an adlayer of NiCp on Al-terminated NiAl(100), 1.49 nm² cell by rev-vdW-DF2 (remark: not checked against measurements; a forced packing, past saturation) -> ΔEf per adsorbate at 5.4 nm^-2 vs. Ni(s), CH4(g), H2(g), mean 5.14 eV